DFT results

According to RPBE//rev-vdW-DF2, the NH<sub>3</sub>* adlayer on Si–Ti-terminated C54-TiSi<sub>2</sub>(131) (cell axes a < b < c) (surface cell area 1.11 nm²) (remark: not checked against measurements) has an E<sub>ads</sub> per adsorbate at 0.9 nm⁻² (average, negative = bound) of -1.03 eV, an E<sub>ads</sub> per adsorbate at 3.6 nm⁻² (average, negative = bound) of -0.66 eV, an E<sub>ads</sub> per adsorbate at 5.4 nm⁻² (average, negative = bound) of -0.38 eV and an E<sub>ads</sub> per adsorbate at 6.3 nm⁻² (average, negative = bound) of -0.27 eV.